r2SCAN+U run on orthorhombic perovskite UNaO3 finished: G-modulus = 58 GPa
DFT-r2SCAN run on AlCo2B2 (#65) finished: G-modulus = 123 GPa, Young's modulus E = 314 GPa
DFT-r2SCAN run on BiSn3Pd2 (#160) finished: G-modulus = 17 GPa, Young's modulus E = 48 GPa
DFT-r2SCAN run on Al4NiSrSi2 (#123) finished: G-modulus = 62 GPa, Young's modulus E = 152 GPa
DFT-r2SCAN run on Sc2CI (#194) finished: G-modulus = 60 GPa, Young's modulus E = 145 GPa
DFT-PBE run on In2Ir (#70) finished: G-modulus = 33.8 GPa, Young's modulus E = 92 GPa
DFT-r2SCAN run on LiLaSn (P63/mmc) finished: G-modulus = 29.2 GPa, Young's modulus E = 73 GPa
r2SCAN+U run on KAcFe2O6 (Fm-3m) finished: G-modulus = 98.1 GPa, Young's modulus E = 246 GPa